Computed values

orthorhombic ThMnAl [Imma] by DFT-r2SCAN => elastic shear modulus 51 GPa, Young's modulus 123 GPa